Calculated properties

Q: What does r2SCAN give for a neutral Pb vacancy in K2CdPbO4 [P2/m] (32-site supercell, all Δμ = 0 relative to the elemental phases)?
A: The formation energy is 8.21 eV.

Task: estimate the r2SCAN result for BaSr4Ca8 (010) [C2/m] (t_film = 8.5 Å).
Answer: surface energy 0.41 J/m²

Task: estimate the LDA result for a neutral Cu vacancy (next to 5 Al, 6 Cu and 1 Ga) in Cu7GaAl4 [P-1] (24 atoms per supercell).
Answer: density of states within about 0.4 eV of the Fermi level 0.236 states/eV per atom

Task: estimate the mBEEF result for AgInZrTe3 (010) [P21/m] (t_film = 4.1 Å).
Answer: ionization potential 5.64 eV

Q: What does OFR2 give for Mg2HfGa5 [P-1] (remark: doubtful)?
A: The density of states within about 0.4 eV of the Fermi level is 0.361 states/eV per atom.

Q: What does r2SCAN give for MnFe2Ni [R-3m] (remark: doubtful)?
A: The elastic constant C44 is 59.92 GPa, the Poisson's ratio (Hill average) is 0.322, the longitudinal speed of sound in a polycrystal is 5.516 km/s, the transverse speed of sound in a polycrystal is 2.827 km/s and the elastic Debye temperature is 409.3 K.

Task: estimate the HSE06 result for the (001) surface of SnGe2 [I41/amd] (9.0 Å film, hydrogen-capped).
Answer: electron affinity 3.81 eV

Task: estimate the WC result for the (100) surface of Ba2MgS2I2 [I4/mmm] (12.4 Å film).
Answer: ionization potential 4.10 eV

Task: estimate the SOGGA11-X result for a neutral Rb vacancy in ordered Cs0.5Rb0.5CaBi [P4mm] (24 atoms per supercell) (remark: doubtful: the result may have an error that comes from the set-up or the analysis).
Answer: computed widest gap near the Fermi level 1.709 eV

Q: What does r2SCAN give for Si at the C position in Ti3CN2 [P21/m] (1/4 substitution)?
A: The density of states within about 0.4 eV of the Fermi level is 0.375 states/eV per atom.

Task: estimate the LDA result for a film, in (010) orientation, of RuIrCo3 (thickness ≈ 7 Å, indices referred to the ordered cell).
Answer: net magnetic moment 0.54 μB per atom

Task: estimate the DD-RSH-CAM result for P at the Sb position (site 3 of 3) in GaAl5As3Sb3 [Pmm2] (1/6 substitution).
Answer: computed widest gap near the Fermi level 1.502 eV and computed gap between filled and empty levels 1.502 eV

Task: estimate the PBEsol+DMFT result for a neutral Ni vacancy in Mg2Ni3As [R-3m] (24 atoms per supercell).
Answer: largest lasting moment of a d shell in the paramagnet 0.058 μB and largest instantaneous moment of a d shell 0.937 μB

Task: estimate the PBEsol result for Cs2AlH5 [P4/mmm].
Answer: shear modulus (Hill average) 15.74 GPa, Young's modulus (Hill average) 37.36 GPa, elastic constant C11 42.85 GPa, elastic constant C12 -0.45 GPa, elastic constant C13 11.33 GPa and elastic constant C33 53.57 GPa

Task: estimate the r²SCAN+rVV10 result for CaZn3Ge2 (100) [C2/m] (t_film = 14.4 Å).
Answer: density of states within about 0.2 eV of the Fermi level 0.311 states/eV per atom

Task: estimate the HSE06+D3 result for a free-standing 2D crystal of YTeBr [Pmmn] (N = 2 layers).
Answer: ionization potential 5.96 eV